Calculated properties

With r2SCAN, we obtain for Ni2Rh (Cmcm, orthorhombic) a plasma frequency of 5.50 eV, a rms Fermi velocity of 4.09 ×10⁵ m/s, a resistivity times mean free path of 7.79 ×10⁻¹⁶ Ω m², a lowest plasma frequency of 4.87 eV, a highest plasma frequency of 5.99 eV and a resistivity times mean free path along best axis of 6.78 ×10⁻¹⁶ Ω m².